DFT results

formula, space group, method, calculated width of the largest electronic gap close to E_F [eV], calculated HOMO-LUMO gap [eV], measured
MgZn4O5, I-4, HSE06@PBE, 2.969, 2.969, "Zn0.8Mg0.2O (alloy, wurtzite, P63mc): optical gap 3.75 eV (film, 300 K, nominal composition, Mg fraction 0.1725 by EDX, Tauc plot of absorption)"